formula	system	theory	remark	energy with respect to surface-adsorbed H [eV]
subsurface interstitial H under the TiN(100) surface	1.4 H atoms/nm², most stable site 2.15 to 4.3 Å deep	BEEF-vdW on rescaled rev-vdW-DF2 geometries	the same calculation in rev-vdW-DF2 missed its lab check on pure metals; reference state: run without spin, though it may be magnetic	2.10